First-principles data

Task: estimate the r²SCAN on HSE06 geometries result for a Ge-on-Al substitution in wurtzite aluminum nitride (charge 0, spin 1/2, about Cs symmetry, nucleus: Ge with 4 N at 1.97 to 2.00 Å, part of the defect and with the most spin) (remark: this charge is never the stable one; the isotropic part lacks core polarization).
Answer: isotropic component of the germanium-73 hyperfine tensor -582 MHz and uniaxial part (A∥ − A_iso)/2 of the Ge-73 hyperfine tensor -7.88 MHz

Q: What does HSE give for a native Ge interstitial in alpha-germanium (at the measured lattice, charge +1, spin 1/2, about Cs symmetry, nucleus: Ge with 4 Ge at 2.41 to 2.44 Å, 7.33 Å from the atom with the most spin) (remark: this charge is never the stable one; the isotropic part lacks core polarization)?
A: The isotropic component of the germanium-73 hyperfine tensor is -9.15 MHz and the uniaxial part (A∥ − A_iso)/2 of the Ge-73 hyperfine tensor is -1.52 MHz.